Simulation summary

Crystal & Space group & System & Method & Remark & Result \\
\hline
InAlTe2 & Pnma & - & LDA & - & volume per atom 29.0 Å3/atom \\
NiO4V & Imma, no. 74 & - & GGA-PBEsol & - & calculated band gap Eg 0.00 eV \\
Cs2PbSe6Sn & P1, no. 1 & -2% biaxial strain in the (001) plane & HSE & doubtful: it relaxed to a cell whose proportions differ from the given one's by over 8% & volume per atom 37.4 Å3/atom \\
AlMg6Zn & Cmmm, no. 65 & Cmmm order & vdW-DF2 & - & calculated band gap Eg 0.00 eV \\
Ti3Fe2Pd & P4/mmm & +3% biaxial strain in the (001) plane & MACE-MPA-0 (machine-learned potential) & - & volume per atom 14.0 Å3/atom \\
Ca4Se3 & R-3m, no. 166 & - & rMS-RPBEl & - & calculated band gap Eg 0.00 eV \\
Al2MnTa & P4/mmm, no. 123 & - & GGA-PBEsol & - & lowest Γ-point phonon frequency excluding acoustic modes (imaginary reported as negative) 135.8 cm^-1 \\
TeAsBr & C2/m & - & r2SCAN+D3(BJ) & - & calculated direct gap Eg,dir 1.139 eV \\
Ba2IrO4 & I4/mmm, no. 139 & +1.6% biaxial strain in the (100) plane & GGA-PBEsol & - & density of states N(E) averaged over approximately EF ± 0.2 eV 0.510 states/eV per atom; strain-induced change in total energy 4.550 meV atom⁻¹; average in-plane normal stress (+ tensile, − compressive) 2.948 GPa \\
SnTi2 & P6_3/mmc, no. 194 & - & GGA-PBEsol & - & G_VRH 64.81 GPa; modulus of elasticity (Hill average) 165.9 GPa; second-order elastic constant C11 225.7 GPa; second-order elastic constant C12 111.3 GPa; second-order elastic constant C13 46.75 GPa; second-order elastic constant C33 268.7 GPa \\
F6MgV & C2/m, no. 12 & -2% biaxial strain in the (100) plane & HSE & - & net spin moment 0.12 Bohr magnetons per atom \\
Cu3Au-type Pt3Ti & - & - & optB88-vdW & doubtful & density of states N(E) averaged over approximately EF ± 0.2 eV 0.543 states/eV per atom \\
CsIn3 & I-4m2, no. 119 & -1.5% uniaxial strain along [001] & LDA & - & density of states N(E) averaged over approximately EF ± 0.4 eV 0.174 states/eV per atom \\
AgAlCu & Imma, no. 74 & - & r²SCAN & - & volume per atom 14.5 Å3/atom \\
Mo2Ti2V & R-3m, no. 166 & - & r²SCAN & - & formation energy per atom -0.07 eV atom⁻¹ \\
ordered ZnS0.25Se0.25Te0.5 & C2/m, no. 12 & - & vdW-DF2 & - & density of states N(E) averaged over approximately EF ± 0.2 eV 0.316 states/eV per atom \\